{"formula": "Pd7Au", "sg": "Fm-3m", "case": "(100) surface", "xc": "r2SCAN meta-GGA", "surface formation energy [J/m^2]": 1.68}
{"formula": "tetragonal AcGe₂", "sg": "I4₁/amd", "xc": "r2SCAN meta-GGA", "mean atomic volume [Å^3/atom]": 26.2}
{"formula": "TiMoB2", "sg": "Amm2", "xc": "r2SCAN meta-GGA", "minimum over directions of the phonon-limited resistivity ρ at 300 K (r2SCAN, with SOC correction if any) [μΩ-cm]": 11.69}
{"formula": "monoclinic ZnMg₃Ca", "sg": "P2₁/m", "case": "(100) face", "xc": "r2SCAN meta-GGA", "workfunction [eV]": 3.07}
{"formula": "orthorhombic RuB₄ (ruthenium tetraboride)", "sg": "Pmmn", "xc": "r2SCAN meta-GGA", "mean atomic volume [Å^3/atom]": 8.1}
{"formula": "orthorhombic Mo₃Nb", "sg": "Immm", "xc": "r2SCAN meta-GGA", "bulk modulus [GPa]": 248}
{"formula": "orthorhombic Nb₃C₂", "sg": "Fddd", "case": "(102) face", "xc": "r2SCAN meta-GGA", "surface formation energy [J/m^2]": 2.47}
{"formula": "orthorhombic Ag₂Te₃", "sg": "Fdd2", "case": "(100) face", "xc": "r2SCAN+rVV10", "workfunction [eV]": 4.88}